First-principles data

Hf2ZnN in P63/mmc / r2SCAN meta-GGA / colour CIELAB (L*) 77 / colour CIELAB (a*) 5 / colour CIELAB (b*) -1 / colour CIELAB (C*) 5
Ba3CuSb2O9 in Cc / r2SCAN+U / mean Bader basin volume (Ba) 22.0 Å³ / mean Bader basin volume (Cu) 8.9 Å³ / mean Bader basin volume (Sb) 8.9 Å³ / mean Bader basin volume (O) 13.1 Å³
RbFeInCl6 in C2 / r2SCAN+U+rVV10 / electron mass (at 5° from a) 5.3 m_e / electron mass (along b) 9.0 m_e / electron mass (at 5° from the normal to the ab plane) 18 m_e
CdZnMnTe3 in Imm2 / r2SCAN+rVV10 / volume 31.1 Å³/atom
Ti6O11(OH)2 in C2/m / r2SCAN meta-GGA / electron mass (along b) 2.5 m_e / electron mass (along a) 10 m_e
FeRh4Al5 in P4/mmm / r2SCAN meta-GGA / net moment 0.00 μB/atom
Sr3Ga2Si4 in C2/m / r2SCAN meta-GGA / interband ε2 (3 eV) 23 / interband ε2 (5 eV) 6.9
La5PdAu2 in Pbam / r2SCAN meta-GGA / computed band gap with spin-orbit coupling 0.00 eV
CoAuSb6 in C2/m / r2SCAN+rVV10 / field gradient Vzz (Co) -1.46 ×10²¹ V/m² / field gradient's asymmetry (Co) 0.72 / quadrupole coupling size (Co) 14.8 MHz / highest NQR line (Co) 3.00 MHz
Y4Ni3Ge in Pmm2 / r2SCAN meta-GGA / electrons per atom (filled shells, Y 4d) 2.1 / band centre from the Fermi level (filled shells, Y 4d) -1.98 eV / electrons per atom (filled shells, Ni 3d) 8.9 / band centre from the Fermi level (filled shells, Ni 3d) -1.88 eV / electrons per atom (filled shells, Ge 4s) 1.3 / band centre from the Fermi level (filled shells, Ge 4s) -8.74 eV
chalcopyrite LiInSe2 in I-42d / r2SCAN+rVV10 shifted to the HSE06 gap / refractive index at 589 nm (across c) 2.50 / refractive index at 589 nm (along c) 2.51; vs measured: LiInSe2 (Pna21): refractive index 2.5228 (single crystal, at 500 nm, least principal value, as-grown crystal, n_X), refractive index 2.2015 (single crystal, at 10000 nm, least principal value, as-grown crystal, n_X)
La6InGa2 in Immm / r2SCAN meta-GGA / plasma frequency 1.12 eV / rms Fermi velocity 1.36 ×10⁵ m/s / resistivity times mean free path 58.9 ×10⁻¹⁶ Ω m² / lowest plasma frequency 1.04 eV / highest plasma frequency 1.23 eV / resistivity times mean free path along best axis 51.6 ×10⁻¹⁶ Ω m²
SrPt2Ga5 in Immm / r2SCAN meta-GGA / plasma frequency 5.01 eV / rms Fermi velocity 8.40 ×10⁵ m/s / resistivity times mean free path 17.8 ×10⁻¹⁶ Ω m² / lowest plasma frequency 4.25 eV / highest plasma frequency 5.61 eV / resistivity times mean free path along best axis 14.5 ×10⁻¹⁶ Ω m²
Ca4N2Te in Cmcm / r2SCAN meta-GGA / gap slope with pressure -10.2 meV/GPa / computed gap slope with log volume 0.62 eV / computed least direct gap slope with log volume 0.23 eV / hydrostatic bulk modulus 60.5 GPa
RbBaAs3 in C2/m / r2SCAN+rVV10 / mean Bader charge (Rb) 0.77 e / mean Bader charge (Ba) 1.32 e / mean Bader charge (As) -0.70 e
Y4ScRu5 in P4/mmm / r2SCAN meta-GGA / nearest neighbours (Sc–Ru) 2.82 Å / nearest neighbours (Y–Ru) 2.92 Å
Ba2GeSi2 in C2/m / r2SCAN meta-GGA / electrons per atom (filled shells, Ba 5p) 6.0 / band centre from the Fermi level (filled shells, Ba 5p) -13.83 eV / electrons per atom (filled shells, Ge 4s) 1.5 / band centre from the Fermi level (filled shells, Ge 4s) -8.56 eV / electrons per atom (filled shells, Ge 4p) 3.3 / band centre from the Fermi level (filled shells, Ge 4p) -2.83 eV
Ti2Pt2In in P4/mbm / r2SCAN meta-GGA / states at the Fermi level 0.64 per eV per atom
Li4Pt in I4/m / r2SCAN meta-GGA / computed band gap 0.00 eV
MnInAlTe4 in I-4 / r2SCAN+rVV10 / electron mass (in the ab plane) 0.50 m_e / electron mass (along c) 0.62 m_e
TlRhF4 in C2/c / r2SCAN meta-GGA / computed least direct gap with spin-orbit coupling 1.31 eV
InSb2S4F in C2/m / r2SCAN+rVV10 / hole density of states mass 2.4 m_e / effective density of valence states at 300 K 9.3e+19 per cm³ / distance to the next valence band 0.10 eV
MnNi2Pd in P4/mmm / r2SCAN meta-GGA / bulk modulus 177 GPa
SrMg2IrGa in P4/mmm / r2SCAN meta-GGA / elastic constant (C11) 160 GPa / elastic constant (C12) 2.5 GPa / elastic constant (C13) 8.2 GPa / elastic constant (C33) 224 GPa / elastic constant (C44) 9.0 GPa / elastic constant (C66) 5.5 GPa